First-principles data

single Sr atom on freestanding monolayer 1H-MoSe$_2$ with one Mo and three adjacent Se atoms removed from the upper face, relaxed adsorption geometry, approach from above, periodic sheet of 77 atoms by HSE06+rVV10 on r2SCAN+rVV10 geometries -> highest occupied level relative to vacuum on the atom side -4.69 eV, lowest unoccupied molecular orbital (LUMO) energy with respect to the vacuum on the atom's side of the sheet -3.87 eV
post-reaction complex of the ligand exchange Ta(CH$_3$)$_3$Cl$_2$ + Zn(C$_2$H$_5$)$_2$ → Ta(C$_2$H$_5$)(CH$_3$)$_2$Cl$_2$ + Zn(C$_2$H$_5$)(CH$_3$) in the gas phase, multiplicity: singlet by ωB97X-D3(BJ) -> r(Zn–C) for the bond made in the reaction 1.95 Å, Mayer bond order (MBO) of the Zn–C bond created during the reaction 1.02
GdScO$_3$ perovskite, P21/c phase, (111) film, biaxial strain of 0%, a ≤ b ≤ c in pseudocubic notation by PBEsol (remark: not checked against measurements; functionals give different space groups) -> lattice constant a 3.907 Å, cell parameter along the b axis 3.975 Å, c-axis length 3.975 Å, formula unit volume V$_{fu}$ 61.72 Å3, mean octahedron–anion–octahedron bond angle 141.2 degrees, largest departure of a unit-cell angle from 90° 1.0 degrees
OH-covered a-HfO$_2$ with 6.7 OH nm⁻², reaction O-H* + TaCl5 → O-TaCl4* + HCl (first ligand exchange), 1.19 nm² surface cell by ωB97M-V//r2SCAN+rVV10 (remark: r2SCAN+rVV10 missed its lab check on barriers; a higher saddle may lie on the way; one patch of a glass that a learned potential made; the saddle covers only a later part of the step; the saddle may be that of another motion) -> E$_a$, largest rise from a local minimum to a saddle point 0.69 eV, ΔE‡ measured from the infinitely separated reactants -1.83 eV, overall reaction barrier, maximum energy rise from any state to a subsequent state, including product desorption 0.69 eV